Computed values

We ran r²SCAN on In$_{8}$N$_{2}$AsP$_{3}$Sb$_{2}$ in No. 5 and found that its E$_{f}$ is -0.19 eV per atom. When Ca$_{2}$OSe in No. 129 is calculated with r²SCAN, the E$_{f}$ is -2.70 eV per atom. When Sc$_{2}$Si$_{4}$O$_{11}$ in No. 2 is calculated with SevenNet-l3i5+D3(BJ) (machine-learned potential), the E$_{f}$ is -2.93 eV per atom. We ran GGA-PBEsol on Cd$_{3}$SnMgSe$_{5}$ in No. 160 and found that its E$_{f}$ is -0.62 eV per atom. We ran SevenNet-0 (machine-learned potential) on RuAl$_{2}$Mo$_{2}$C$_{5}$ in No. 160 and found that its E$_{f}$ is 0.27 eV per atom. We ran MACE-MPA-0 (machine-learned potential) on MnPd$_{2}$Co$_{3}$ in No. 12 and found that its E$_{f}$ is 0.07 eV per atom. When Nb3TiSi2Sn2 in P-6m2 is calculated with SCAN (remark: doubtful: it includes the strain energy of another functional's geometry), the E$_{f}$ is -0.29 eV per atom. We ran GGA-PBEsol on Co$_{4}$Pd$_{3}$Ni$_{3}$ in No. 156 and found that its E$_{f}$ is 0.09 eV per atom. We ran GGA-PBEsol on ordered W$_{0.5}$Mo$_{0.5}$O$_{3}$ in No. 156 (ordered P3m1 structure with 67% unlike-atom pairs) and found that its E$_{f}$ is -2.08 eV per atom. When MnSb4 in Fmmm is calculated with GGA-PBEsol, the E$_{f}$ is 0.12 eV per atom. We ran vdW-DF-C09 on Pb$_{2}$ZnHgTe$_{4}$ in No. 65 (remark: doubtful: it includes the strain energy of another functional's geometry) and found that its E$_{f}$ is -0.19 eV per atom. We ran DFT-LDA on ZrPdSi in No. 186 and found that its E$_{f}$ is -0.96 eV per atom.